Calculated properties

Compound & Space group & Case & Theory & Remark & Result & expt. \\
\hline
Zn2WO4 & C2/c & - & r2SCAN+U & - & bulk modulus B 92 GPa & - \\
In2MoN4 & Fd-3m & - & r2SCAN+rVV10 & - & cell volume per atom 12.7 Å3/atom & - \\
YCo₃O₆ & Cmcm & - & HSE06 & - & calculated E_gap 4.13 eV & - \\
DyMgSn & I4/mmm & - & r²SCAN & 4f moments left out & magnetization M 0.00 μB per atom & - \\
Ti₂W₃Mo₅Re₄(110) surface & P4/mmm & - & PBEsol & - & vacuum work function 4.74 eV & - \\
SrHf₂O₂N₂ & R-3m & - & rev-vdW-DF2 & - & cell volume per atom 15.2 Å3/atom & - \\
Na₄Li₂GeSbS₂ & I4/mmm & wavelength: 633, thickness: 10 & r²SCAN & - & reflectance difference between polarizations at 633 nm 58 points & - \\
Zr2(BO4)(PO4) & I-4m2 & - & HSE06 & - & calculated E_gap 5.17 eV & - \\
tetragonal PbTiO3 & P4mm & temperature: 300 & Boltzmann equation in r2SCAN & - & orientation-averaged phonon thermal conductivity at 300 K from r²SCAN Boltzmann transport calculations 5.74 W m⁻¹ K⁻¹; κ_lat along the lowest-conductivity axis (T = 300 K, r²SCAN) 3.95 W m⁻¹ K⁻¹; κph anisotropy (most conductive over least conductive direction) at T = 300 K in r2SCAN 1.7; r2SCAN average phonon linewidth-to-frequency ratio at 300 K 3.6 %; coherence fraction κC/(κP + κC) at 300 K from r2SCAN BTE calculations 6.55 % & thermal conductivity 2 W/(m K) (single crystal) \\
Ti2GaC MAX phase & P63/mmc & - & r²SCAN & - & magnetization M 0.00 μB per atom & - \\
AgZn₂AlSe₄(121) surface & I-4 & - & r2SCAN+rVV10 & - & surface energy per unit area 0.64 J/m² & - \\
boron subphosphide & R-3m & - & r²SCAN & - & density ρ 2.61 g/cm3; formation energy with respect to competing phases -188 meV/atom; cohesive energy 6.09 eV/atom & density 2.597 g/cm³ (boron carbide type, 300 K, X-ray) \\
Cu₆TiGeTa₆O₂₂ & R-3 & temperature: 300 & Boltzmann equation in the hybrid HSE06 & - & average lattice thermal conductivity at 300 K from the Boltzmann transport equation (HSE06) 1.46 W m⁻¹ K⁻¹; HSE06 Boltzmann-transport lattice thermal conductivity κl along the poorest-conducting direction at 300 K 1.43 W m⁻¹ K⁻¹; max-to-min anisotropy ratio of the phonon thermal conductivity at 300 K from HSE06 BTE calculations 1.08; mean fractional phonon linewidth ⟨Γ/ω⟩ at T = 300 K from HSE06 6.7 %; proportion of κ_lat carried by interband phonon tunnelling at 300 K in HSE06 51 % & - \\
PaRuSiP₇ & P-3 & - & r²SCAN & - & magnetization M 0.00 μB per atom & - \\
KHg₂AlTe₄ & I222 & - & HSE06 & - & calculated minimum vertical gap between the valence and conduction bands 1.97 eV & - \\
YTa3O6 & P63/mcm & - & r²SCAN & - & density ρ 9.53 g/cm3; formation energy with respect to competing phases 45 meV/atom; cohesive energy 7.47 eV/atom & - \\
MoCoGa & F-43m & - & HSE06 & - & calculated minimum vertical gap between the valence and conduction bands 0.30 eV & - \\
Ag3In8Ga & I4/mmm & - & r2SCAN, for the best-conducting or the mean polarisation & - & Epl of the lowest plasmon mode (best-conducting or average polarization) 10.64 eV & - \\
YSbO₄(010) surface & P-1 & - & r²SCAN & - & surface energy per unit area 1.43 J/m² & - \\
tin sesquiselenide(01-15) surface & R-3 & - & r²SCAN & perhaps lowered by a distortion & surface energy per unit area 0.16 J/m² & - \\
Li₂IrSb & F-43m & - & r2SCAN+rVV10, for the best-conducting or the mean polarisation & - & Epl of the lowest plasmon mode (best-conducting or average polarization) 3.31 eV & - \\
Ac3NbO7 & Cmm2 & - & r²SCAN & - & calculated E_gap 3.78 eV & - \\
Cu₂ZnSiTe₃S & Cm & - & r²SCAN & - & lattice contribution to the thermal conductivity along a at 300 K (Boltzmann transport, r2SCAN functional) 6.06 W m⁻¹ K⁻¹; component of the lattice thermal conductivity tensor along b at 300 K (DFT-r2SCAN, BTE) 6.51 W m⁻¹ K⁻¹; κph ∥ c (300 K, BTE, r2SCAN) 5.89 W m⁻¹ K⁻¹; phonon mean free path at 50% cumulative lattice thermal conductivity at 300 K (BTE, r2SCAN) 113.1 nm; isotopically pure average lattice thermal conductivity at 300 K (r2SCAN, BTE) 6.17 W m⁻¹ K⁻¹; fractional four-phonon contribution to the inverse lifetime of heat-carrying phonons at 300 K from Boltzmann transport theory at the r2SCAN level 11.7 % & - \\
Pt₃AuIn₇Sn & R3m & - & r2SCAN+rVV10 & - & rigidity modulus 31 GPa; modulus of elasticity 84 GPa & - \\
Al2TeO6 & P42/mnm & - & r²SCAN & - & cell volume per atom 9.6 Å3/atom & - \\
InSnAsSe & R3m & - & HSE06 & - & magnetization M 0.00 μB per atom & - \\
La₂Si₇C₅N₄F₂ & Cmc2₁ & - & r²SCAN & - & magnetization M 0.00 μB per atom & - \\
argentic oxide & P2/c & - & r²SCAN & - & density ρ 7.04 g/cm3; formation energy with respect to competing phases 57 meV/atom; cohesive energy 2.95 eV/atom; electronic density of states at the Fermi level N(EF) 0.47 per eV per atom & AgO (P21/c): density 7.5 g/cm³ (298 K) \\
GeSi₃ & I-42d & - & r²SCAN & - & density ρ 3.14 g/cm3; formation energy with respect to competing phases 6 meV/atom; cohesive energy 4.46 eV/atom & - \\
ScMn₄Co₈Ga₃(100) surface & Pm-3m & - & r²SCAN & - & surface energy per unit area 1.99 J/m² & - \\
Co₄Ni₄Pd & I4/mmm & - & r²SCAN & - & magnetization M 1.17 μB per atom & - \\
Ag₂InBTe₄(101) surface & I-4 & - & r²SCAN & - & surface energy per unit area 0.25 J/m² & - \\